Calculated properties

C on Si's site next to interstitial Cl in diamond cubic Si in Fd-3m (net spin 0 μB at charge +1 and 1 μB at charge 0) was studied in DD-r2SCAN + one-dimensional multiphonon theory with HSE06 coupling (remark: from an extrapolated curve; near or past the s-wave limit, so it only shows fast capture; such values missed their lab check badly, and real capture can be far faster), where its electron-capture cross section of the +1 charge state at 300 K, direct multiphonon process equals 3.5e-13 cm². A gain peak (mostly the antisymmetric deformation of CH3 bonded to C) in the infrared difference spectrum (after less before, reacting groups only, field normal to the surface, 20 cm-1 line width) of the step O-H* + Hf(OEt)4 → O-Hf(OEt)3* + EtOH on low-cristobalite SiO₂(101) (single-silanol coverage: 4.9 nm⁻²) (1.6 nm² cell) was studied in r2SCAN+rVV10 (remark: not checked against measurements; the product may have lower forms), where its per-cell gain in infrared absorption intensity, given as that of one equally tall line equals 4.9 km/mol.